Simulation summary

We ran r2SCAN meta-GGA on ZnNiH3 (Pm-3m) and found that its formation energy from the elements is 0.23 eV atom⁻¹.
When Be2Sn2P3Bi (C2) is calculated with r2SCAN meta-GGA, the formation energy from the elements is -0.13 eV atom⁻¹.
We ran SCAN+rVV10 on LiTaSe2 (P-6m2) and found that its formation energy from the elements is -1.00 eV atom⁻¹.
When TiPt3 (I4/mmm) is calculated with r2SCAN meta-GGA, the formation energy from the elements is -0.88 eV atom⁻¹.
We ran PET-MAD-S 1.6 (machine-learned potential) on Cu2CdI4 (I-42m) and found that its formation energy from the elements is -0.55 eV atom⁻¹.
When LaZrCo2Pb2 (P-3m1) is calculated with HSE06 hybrid DFT, the formation energy from the elements is -0.15 eV atom⁻¹.
When Al2Ga2SiO8 (C2/m) is calculated with MACE-MPA-0 (machine-learned potential), the formation energy from the elements is -2.63 eV atom⁻¹.
When Zr6GaAl (P-6m2) is calculated with r2SCAN meta-GGA, the formation energy from the elements is -0.32 eV atom⁻¹.
When Bi2S2Se (R-3m) is calculated with PET-OMat-S+D3(BJ) (machine-learned potential), the formation energy from the elements is -0.42 eV atom⁻¹.
We ran RPA@r2SCAN on Ru3PtAl4 (Pmmm) and found that its formation energy from the elements is -0.82 eV atom⁻¹.
When Rh5Pt (P4/mmm) is calculated with rSCAN, the formation energy from the elements is -0.01 eV atom⁻¹.
When ordered In0.5Ga0.5S (I4/mcm) is calculated with SCAN (remark: doubtful: it includes the strain energy of another functional's geometry), the formation energy from the elements is -0.64 eV atom⁻¹.
When PbSi3CGe3 (R3m) is calculated with r2SCAN meta-GGA, the formation energy from the elements is 0.28 eV atom⁻¹.
We ran vdW-DF3-opt2 on Al7As5Sb2 (R3m) (remark: doubtful: it includes the strain energy of another functional's geometry) and found that its formation energy from the elements is -0.38 eV atom⁻¹.
When Ta3MoV2C6 (P4mm) is calculated with HSE06 hybrid DFT, the formation energy from the elements is -0.48 eV atom⁻¹.
When AlVO4 (Cmcm) is calculated with DFT (PBEsol), the formation energy from the elements is -2.69 eV atom⁻¹.
We ran MACE-MPA-0 (machine-learned potential) on CdIr2Ge2 (I4/mmm) and found that its formation energy from the elements is -0.10 eV atom⁻¹.
When TaSn2 (I4/mcm) is calculated with vdW-DF-cx (remark: doubtful: it includes the strain energy of another functional's geometry), the formation energy from the elements is -0.06 eV atom⁻¹.
We ran rVV10 on CaGeBr4 (C2/m) and found that its formation energy from the elements is -1.61 eV atom⁻¹.
When Mg3Ni4Pd2Sb3 (Imm2) is calculated with HSE06 hybrid DFT, the formation energy from the elements is -0.47 eV atom⁻¹.
When Ni2GaSi (P63/mmc) is calculated with DFT-LDA (remark: doubtful: it includes the strain energy of another functional's geometry), the formation energy from the elements is -0.40 eV atom⁻¹.
We ran SCAN+rVV10 on MnZnSe2 (P-4m2) (remark: not the ground state) and found that its formation energy from the elements is -0.64 eV atom⁻¹.
When Zr3P4 (I-43d) is calculated with r2SCAN meta-GGA, the formation energy from the elements is -1.24 eV atom⁻¹.
When ordered Hf0.75Zr0.25Se2 (P-3m1) is calculated with HSE06 hybrid DFT (remark: doubtful: it includes the strain energy of another functional's geometry), the formation energy from the elements is -1.53 eV atom⁻¹.